First-principles data

r2SCAN-D4//PBE0-D3(BJ) predicts that the gas-phase reaction Hf(OMe)4 + HF → HfF(OMe)3 + MeOH (remark: not checked against measurements) has an enthalpy of reaction at 298 K of -50.8 kJ mol⁻¹.
PBE0-D3(BJ)//ωB97X-D3(BJ) predicts that the ligand redistribution ScCl3(g) + SiH2I2(g) → ScCl2I(g) + SiH2ClI(g) (remark: not checked against measurements) has a ΔH_rxn at 298 K of -0.7 kJ mol⁻¹.
CCSD(T)//PBE0-D3(BJ) gives the gas-phase reaction BCl2(NHMe) → BHCl2 + HN=CH2 (remark: not checked against measurements) an enthalpy of reaction at 298 K of 235.8 kJ mol⁻¹.
ωB97M(2)//PBE0-D3(BJ) predicts that the gas-phase reaction Al(CH3)2I → Al(CH3)I + CH3 (remark: not checked against measurements) has an enthalpy of reaction at 298 K of 346.1 kJ mol⁻¹.
PBE0-D3(BJ)//ωB97X-D3(BJ) gives the gas-phase reaction Hf(CH3)2Cp2 + HOSiH2OSiH2OH → Hf(OSiH2OSiH2OH)(CH3)2Cp + CpH (second reactant: a molecular model of a pair of neighbouring silanols; surface modeled: silica) (remark: not checked against measurements; the new group bends back onto the metal, which a surface may not allow) a ΔH_rxn at 298 K of -14.0 kJ mol⁻¹.
CCSD(T)//PBE0-D3(BJ) predicts that the gas-phase reaction HfCl3 → HfCl2 + Cl (remark: not checked against measurements) has an enthalpy of reaction at 298 K of 487.8 kJ mol⁻¹.
r2SCAN-D4//PBE0-D3(BJ) gives the gas-phase reaction BH2I → BH + HI (remark: not checked against measurements; the program warned about an electronic state) an enthalpy of reaction at 298 K of 436.8 kJ mol⁻¹.
ωB97M-V//ωB97X-D3(BJ) gives the gas-phase insertion RhCl(CO)2 + SiCl2 → Rh(SiCl3)(CO)2 (remark: this method missed its lab check on transition metals' reaction enthalpies) a ΔH_rxn at 298 K of -218.9 kJ mol⁻¹, a reaction Gibbs energy ΔrG at 100 °C and 1 bar of -151.0 kJ mol⁻¹, a reaction Gibbs energy ΔrG at 200 °C and 1 bar of -132.1 kJ mol⁻¹, a reaction Gibbs energy ΔrG at 300 °C and 1 bar of -113.3 kJ mol⁻¹ and a reaction Gibbs energy ΔrG at 400 °C and 1 bar of -94.6 kJ mol⁻¹.